{"formula": "HfZr2Ta2Al2Si", "sg": "Cmcm", "xc": "DFT (r2SCAN)", "theoretical density [g/cm3]": 8.97, "energy above the lowest-energy combination of other phases [meV/atom]": 8, "cohesive energy E_c [eV per atom]": 6.24, "DOS(E_F) [per eV per atom]": 0.35}
{"formula": "Lu2In3P5", "sg": "P2/m", "xc": "r2SCAN+rVV10", "theoretical density [g/cm3]": 6.07, "energy above the lowest-energy combination of other phases [meV/atom]": 150, "cohesive energy E_c [eV per atom]": 4.27}
{"formula": "Sc2GaN3", "sg": "Imm2", "xc": "DFT (r2SCAN)", "theoretical density [g/cm3]": 4.88, "energy above the lowest-energy combination of other phases [meV/atom]": 31, "cohesive energy E_c [eV per atom]": 5.85}
{"formula": "Bi2IrO7", "sg": "Imma", "xc": "r2SCAN+rVV10", "theoretical density [g/cm3]": 8.71, "cohesive energy E_c [eV per atom]": 4.09, "DOS(E_F) [per eV per atom]": 0.048}
{"formula": "Y3FeNi", "sg": "C2/m", "xc": "DFT (r2SCAN)", "theoretical density [g/cm3]": 5.39, "cohesive energy E_c [eV per atom]": 4.39, "DOS(E_F) [per eV per atom]": 0.708}
{"formula": "MgInO2", "sg": "Cmmm", "xc": "DFT (r2SCAN)", "theoretical density [g/cm3]": 4.94, "energy above the lowest-energy combination of other phases [meV/atom]": 90, "cohesive energy E_c [eV per atom]": 4.62}
{"formula": "Ba2CrRuO6", "sg": "R-3m", "xc": "DFT (r2SCAN)", "theoretical density [g/cm3]": 6.57, "energy above the lowest-energy combination of other phases [meV/atom]": 10, "cohesive energy E_c [eV per atom]": 5.50}
{"formula": "LaSi3As5", "sg": "Pnma", "xc": "r2SCAN+rVV10", "theoretical density [g/cm3]": 4.70, "energy above the lowest-energy combination of other phases [meV/atom]": 44, "cohesive energy E_c [eV per atom]": 4.23}
{"formula": "Fe6Ir2GaGe3", "sg": "P-6m2", "xc": "DFT (r2SCAN)", "theoretical density [g/cm3]": 10.49, "energy above the lowest-energy combination of other phases [meV/atom]": 167, "cohesive energy E_c [eV per atom]": 4.76, "DOS(E_F) [per eV per atom]": 0.50}
{"formula": "LiCo2MoN4", "sg": "I-42m", "xc": "DFT (r2SCAN)", "theoretical density [g/cm3]": 5.15, "energy above the lowest-energy combination of other phases [meV/atom]": 148, "cohesive energy E_c [eV per atom]": 4.71, "DOS(E_F) [per eV per atom]": 0.35}
{"formula": "Y2VMnC3", "sg": "Cm", "xc": "DFT (r2SCAN)", "theoretical density [g/cm3]": 5.41, "cohesive energy E_c [eV per atom]": 6.00, "DOS(E_F) [per eV per atom]": 0.228}
{"formula": "K3Ba3Fe8Co4As12", "sg": "Cmmm", "xc": "DFT (r2SCAN)", "theoretical density [g/cm3]": 5.54, "energy above the lowest-energy combination of other phases [meV/atom]": 30, "cohesive energy E_c [eV per atom]": 3.82, "DOS(E_F) [per eV per atom]": 0.38}
{"formula": "YPSe3", "sg": "P2_1/c", "xc": "r2SCAN+rVV10", "theoretical density [g/cm3]": 4.81, "energy above the lowest-energy combination of other phases [meV/atom]": 61, "cohesive energy E_c [eV per atom]": 4.29}
{"formula": "B1 CaTe", "xc": "DFT (r2SCAN)", "theoretical density [g/cm3]": 4.29, "cohesive energy E_c [eV per atom]": 4.10, "experiment": "density 4.33 g/cm³ (B1), cohesive energy 662 kJ/mol (heats of formation)"}
{"formula": "Nd2Tb4O9", "sg": "P2/m", "xc": "DFT (r2SCAN)", "theoretical density [g/cm3]": 8.26}
{"formula": "Ni2SiO4", "sg": "P6_3mc", "xc": "r2SCAN+U", "theoretical density [g/cm3]": 5.12, "energy above the lowest-energy combination of other phases [meV/atom]": 25, "experiment": "Ni2SiO4 (olivine, Pnma): density 4.917 g/cm³ (X-ray density)"}
{"formula": "AuVSe3", "sg": "P-1", "xc": "r2SCAN+rVV10", "theoretical density [g/cm3]": 6.47, "energy above the lowest-energy combination of other phases [meV/atom]": 96, "cohesive energy E_c [eV per atom]": 3.82, "DOS(E_F) [per eV per atom]": 0.20}
{"formula": "LiCr2O4", "sg": "Fd-3m", "xc": "r2SCAN+U", "theoretical density [g/cm3]": 4.21, "energy above the lowest-energy combination of other phases [meV/atom]": 30, "DOS(E_F) [per eV per atom]": 0.59}
{"formula": "RuNb2O7", "sg": "P2_1/c", "xc": "r2SCAN+rVV10", "theoretical density [g/cm3]": 5.81, "energy above the lowest-energy combination of other phases [meV/atom]": 25, "cohesive energy E_c [eV per atom]": 6.42, "DOS(E_F) [per eV per atom]": 0.10}
{"formula": "Rh2PdSi3", "sg": "Pnma", "xc": "DFT (r2SCAN)", "theoretical density [g/cm3]": 7.78, "energy above the lowest-energy combination of other phases [meV/atom]": -11, "cohesive energy E_c [eV per atom]": 5.60, "DOS(E_F) [per eV per atom]": 0.18}
{"formula": "Al2IrO5", "sg": "C2/c", "xc": "DFT (r2SCAN)", "theoretical density [g/cm3]": 7.31, "energy above the lowest-energy combination of other phases [meV/atom]": 70, "cohesive energy E_c [eV per atom]": 5.92, "DOS(E_F) [per eV per atom]": 0.18}
{"formula": "Ti2RhCu2Ge2Si2", "sg": "P4/nmm", "xc": "DFT (r2SCAN)", "theoretical density [g/cm3]": 6.70, "energy above the lowest-energy combination of other phases [meV/atom]": 70, "cohesive energy E_c [eV per atom]": 4.88, "DOS(E_F) [per eV per atom]": 0.39}
{"formula": "Mn2TiSi", "sg": "P4/mmm", "xc": "OFR2", "theoretical density [g/cm3]": 6.52, "DOS(E_F) [per eV per atom]": 0.53}
{"formula": "Fe2AuAs", "sg": "Pnma", "xc": "r2SCAN+rVV10", "theoretical density [g/cm3]": 10.80, "energy above the lowest-energy combination of other phases [meV/atom]": 57, "cohesive energy E_c [eV per atom]": 4.20, "DOS(E_F) [per eV per atom]": 0.48}
{"formula": "Sc5C2", "sg": "R-3m", "xc": "DFT (r2SCAN)", "theoretical density [g/cm3]": 3.13, "energy above the lowest-energy combination of other phases [meV/atom]": 16, "cohesive energy E_c [eV per atom]": 5.53, "DOS(E_F) [per eV per atom]": 0.54}
{"formula": "NdMo2O7", "sg": "Pnma", "xc": "DFT (r2SCAN)", "theoretical density [g/cm3]": 5.83, "energy above the lowest-energy combination of other phases [meV/atom]": 86, "DOS(E_F) [per eV per atom]": 0.13}
{"formula": "NiCu3", "sg": "Cmmm", "xc": "DFT (r2SCAN)", "theoretical density [g/cm3]": 9.24, "energy above the lowest-energy combination of other phases [meV/atom]": 61, "cohesive energy E_c [eV per atom]": 4.02, "DOS(E_F) [per eV per atom]": 0.45}
{"formula": "TaGaC", "sg": "P4/nmm", "xc": "DFT (r2SCAN)", "theoretical density [g/cm3]": 9.64, "energy above the lowest-energy combination of other phases [meV/atom]": 236, "cohesive energy E_c [eV per atom]": 6.36, "DOS(E_F) [per eV per atom]": 0.22}
{"formula": "Bi2CuInO6", "sg": "Pbca", "xc": "r2SCAN+rVV10", "theoretical density [g/cm3]": 8.51, "energy above the lowest-energy combination of other phases [meV/atom]": 30, "cohesive energy E_c [eV per atom]": 4.21}
{"formula": "La(ClO2)(SO4)", "sg": "P2_1/c", "case": "nonmagnetic calculation", "xc": "r2SCAN+rVV10", "theoretical density [g/cm3]": 4.02, "cohesive energy E_c [eV per atom]": 4.69}
{"formula": "Sc2Sn3N4", "sg": "R3m", "xc": "r2SCAN+rVV10", "theoretical density [g/cm3]": 6.28, "energy above the lowest-energy combination of other phases [meV/atom]": 80, "cohesive energy E_c [eV per atom]": 5.16, "DOS(E_F) [per eV per atom]": 0.13}
{"formula": "MoNi2Si2", "sg": "I4/mmm", "xc": "DFT (r2SCAN)", "theoretical density [g/cm3]": 7.49, "energy above the lowest-energy combination of other phases [meV/atom]": 249, "cohesive energy E_c [eV per atom]": 5.12, "DOS(E_F) [per eV per atom]": 0.52}